First-principles data

Q: What does r2SCAN+rVV10 give for PtY<sub>6</sub>I<sub>10</sub> [#2]?
A: The V/N is 37 Å3/atom.

Q: What does r2SCAN+rVV10 give for InTl<sub>2</sub>Rb<sub>3</sub>I<sub>6</sub> [#12]?
A: The V/N is 45 Å3/atom.

Q: What does r2SCAN give for PdCaSr [#62]?
A: The V/N is 30 Å3/atom.

Task: estimate the r2SCAN+U+rVV10 result for Fe<sub>3</sub>NaCl<sub>12</sub> [#161].
Answer: V/N 29 Å3/atom

Task: estimate the r2SCAN result for AlAg<sub>2</sub>Ca [#62].
Answer: V/N 21 Å3/atom

Task: estimate the r2SCAN result for Zn<sub>4</sub>Rh<sub>2</sub>Ba<sub>3</sub> [#12].
Answer: V/N 26 Å3/atom

Q: What does r2SCAN give for MgNi3Si2 [P63/mmc]?
A: The V/N is 12 Å3/atom.

Task: estimate the r2SCAN result for BiNi<sub>2</sub>Te [#187].
Answer: V/N 19 Å3/atom

Q: What does r2SCAN give for C15 Fe<sub>2</sub>Pr [#227]?
A: The V/N is 18 Å3/atom.

Task: estimate the r2SCAN+rVV10 result for Cs<sub>6</sub>I<sub>3</sub>Cl<sub>2</sub>F [#12].
Answer: V/N 45 Å3/atom

Task: estimate the r2SCAN result for BiZrMg<sub>14</sub> [#187].
Answer: V/N 23 Å3/atom

Q: What does r2SCAN give for In<sub>3</sub>Au<sub>4</sub>Ba<sub>2</sub>Ge [#115]?
A: The V/N is 26 Å3/atom.

Q: What does r2SCAN+U give for MnLiP<sub>3</sub>O<sub>9</sub> [#19]?
A: The V/N is 11 Å3/atom.

Q: What does r2SCAN give for Ti<sub>3</sub>CTe [#63]?
A: The V/N is 15 Å3/atom.

Task: estimate the r2SCAN result for Sc3O [P63/mcm].
Answer: V/N 18 Å3/atom

Task: estimate the r2SCAN result for RbTaP<sub>2</sub>O<sub>8</sub> [#147].
Answer: V/N 16 Å3/atom